Computed values

Within DFT (PBE), trigonal Mg2ZnSi3N6 (space group P31m, No. 157) is found to have a ΔEf of -0.68 eV/atom.
A two-dimensional structure of 1T-TiSe2 (1 layer) was studied in SevenNet-l3i5 (machine-learned potential) (remark: doubtful: it includes the strain energy of another functional's geometry), where its ΔEf equals -1.12 eV/atom.
RuCoSi2 (space group P21) was studied in DFT (PBEsol), where its ΔEf equals -0.66 eV/atom.
Within LAK, a sheet of HfZrSn2N4Cl4 (remark: doubtful: it includes the strain energy of another functional's geometry) is found to have a ΔEf of -1.19 eV/atom.
rhombohedral Zr3CN (space group R3c, No. 161) was studied in DFT (PBE), where its ΔEf equals -1.06 eV/atom.
trigonal ordered SnSe0.25S1.75 (space group P3m1, No. 156) was studied in PBE+D3, where its ΔEf equals -0.42 eV/atom.
Within PBE+D3(BJ), a two-dimensional structure of monoclinic ordered Cd0.5Zn0.5Cl2 (space group C2/m, No. 12) (1 layer) is found to have a ΔEf of -1.12 eV/atom.
trigonal Y2ScTl9 (space group P-3m1, No. 164) was studied in WC (remark: doubtful: it includes the strain energy of another functional's geometry), where its ΔEf equals -0.28 eV/atom.